Calculated properties

reduced-density amorphous InGaZnO4 (ρ = 5.53 g cm⁻³), O atom (bonded to 3 In and 1 Ga; to 4 In without the defect; 3.84 Å from the defect) at an O vacancy holding one H (charge -1; as H on metal; the missing O was bonded to 4 In; nearest metals In at 1.9 Å, In at 2.0 Å, In at 2.5 Å, In at 2.7 Å and Ga at 3.6 Å) by HSE06 on r2SCAN geometries (remark: such values missed their lab check; a learned potential made the glass; metals trap two of the electrons, and in HSE06 such forms are almost never as stable as charge +1; includes a lasting rearrangement of the glass) → C_Q(¹⁷O) 2.22 MHz